Simulation summary

Crystal; Symmetry; System; Theory; Remark; Result
Ti5Si3; P6_3/mcm, hexagonal; randomly distributed Si vacancies, 6.2 per 100 lattice sites, i.e. 17% of the Si sublattice, ferromagnetic initialization; r²SCAN on PBEsol geometries; "this functional tends to overestimate metals' moments; relaxed without spin"; Fermi-level DOS per atom 0.68 states/(eV atom)
amorphous W54N36O10; -; melt-quenched; r²SCAN on PBEsol geometries; a learned potential made the glass; g(E_F) 0.38 states/(eV atom)
TiSi2; Cmcm, orthorhombic; randomly distributed O interstitials, 12.1 per 100 lattice sites, begun on the site that a later DFT search found; DFT (PBEsol); -; Fermi-level DOS per atom 0.37 states/(eV atom)
RuAl; Pm-3m; randomly placed Ge atoms on Al sites, 11.8 per 100 lattice sites, or 24% of the Al sites; DFT (PBEsol); -; Fermi-level DOS per atom 0.72 states/(eV atom)
Ta; Im-3m; randomly placed Pd atoms on Ta sites, 3.0 per 100 lattice sites; DFT (PBEsol); -; Fermi-level DOS per atom 1.1 states/(eV atom)
Al; Fm-3m, cubic; Ti randomly substituted for Al, N_defects/N_sites = 2.9/100; r²SCAN on PBEsol geometries; -; Fermi-level DOS per atom 0.41 states/(eV atom)
ScAl; Pm-3m, cubic; unsupported Ø 0.47 nm nanowire with [100] axial orientation, made, 3 atoms/cell, cell formula Al2Sc; PBEsol on rescaled r²SCAN geometries; the relaxation wasn't fully converged; Fermi-level DOS per atom 1.21 states/(eV atom)
W; Im-3m, cubic; Nb randomly substituted for W, N_defects/N_sites = 6.0/100; DFT (PBEsol); -; Fermi-level DOS per atom 0.42 states/(eV atom)
amorphous solid Ru54W36C10; -; formed by rapid cooling of the melt; r²SCAN on PBEsol geometries; a learned potential made the glass; g(E_F) 0.72 states/(eV atom)
Ti; P6_3/mmc, hexagonal; unsupported Ø 1.16 nm nanowire with [2-1-10] axial orientation, made, 18 atoms in one repeat length; DFT (r2SCAN); "partly reconstructed from the ideal cut; a lower magnetic state may have been missed; magnetic here, unlike the bulk, perhaps spuriously"; Fermi-level DOS per atom 0.850 states/(eV atom)
IrSi; Pnma, orthorhombic; unsupported Ø 1.33 nm nanowire with [010] axial orientation, made, 32 atoms/cell, cell formula Ir16Si16; RPBE on rescaled r²SCAN geometries; -; Fermi-level DOS per atom 0.565 states/(eV atom)
TiAl; P4/mmm, tetragonal; unsupported Ø 0.93 nm nanowire with [110] axial orientation, made, Al6Ti6 repeat unit of 12 atoms, indices of the 4-atom cell; RPBE on rescaled r²SCAN geometries; a lower magnetic state may have been missed; Fermi-level DOS per atom 1.09 states/(eV atom)
TaAs; I4_1md, tetragonal; freestanding 0.59-nm-thick (001)-oriented thin film, non-symmetric slab, 4 layers of atoms, tantalum-terminated upper face decorated with ordered nitrogen adatoms at an areal density of 8.4 nm⁻²; PBEsol on rescaled r²SCAN geometries; -; DOS at E_F per conductor atom 1.07 states/(eV atom)
Ru; P6_3/mmc, hexagonal; Ga randomly substituted for Ru, N_defects/N_sites = 12.0/100; LDA on PBEsol geometries; -; Fermi-level DOS per atom 0.85 states/(eV atom)
MoP; P-6m2, hexagonal; freestanding 1.11-nm-thick (0001)-oriented thin film, 7-atomic-layer slab, Mo termination on both surfaces, ordered Cl overlayer adsorbed on the upper one at a coverage of 5.5 atoms/nm²; PBEsol on rescaled r²SCAN geometries; -; DOS at E_F per conductor atom 0.954 states/(eV atom)
W2N; I4_1/amd, tetragonal; unsupported Ø 0.48 nm nanowire with [110] axial orientation, made, 9 atoms/cell, cell formula W6N3; RPBE on rescaled r²SCAN geometries; "partly reconstructed from the ideal cut; functionals differ widely on its moments"; Fermi-level DOS per atom 0.452 states/(eV atom)